Simulation summary

Formula, Symmetry, Functional, Vibrational free energy F_vib at T = 50 K [meV/atom], Vibrational free energy F_vib at T = 100 K [meV/atom], Vibrational free energy F_vib at T = 200 K [meV/atom], Vibrational free energy F_vib at T = 298 K [meV/atom], Vibrational free energy F_vib at T = 600 K [meV/atom], Vibrational free energy F_vib at T = 1000 K [meV/atom]
Zn2TeS, Cm, r2SCAN meta-GGA, 30, 25, 4, -27, -167, -412
WOI3, P42/mnm, r2SCAN+U+rVV10, 31, 24, -1, -37, -189, -450
SrYScTe₄, No. 10, r2SCAN+rVV10, 20, 14, -13, -52, -214, -490
Ca₄IrO₆, No. 167, r2SCAN meta-GGA, 57, 55, 46, 28, -64, -244
Sr₃TeS₂, No. 164, r2SCAN+rVV10, 25, 20, -2, -36, -183, -438
Sr₆TeSe₃S₂, No. 12, r2SCAN+rVV10, 23, 18, -6, -41, -193, -455
La6Mg23P, Fm-3m, r2SCAN meta-GGA, 31, 27, 8, -21, -155, -392
Ti4V2O9, Cc, r2SCAN+U, 69, 68, 62, 49, -28, -185
GaAlS₃, No. 9, r2SCAN meta-GGA, 47, 45, 31, 9, -100, -302
C₈H₈Cl₂N₄Zn, No. 68, r2SCAN+rVV10, 191, 189, 183, 172, 117, 6
AgSH, No. 39, r2SCAN+rVV10, 91, 86, 66, 38, -82, -294
BaCaSc2F10, I4/mmm, r2SCAN meta-GGA, 51, 49, 38, 18, -81, -271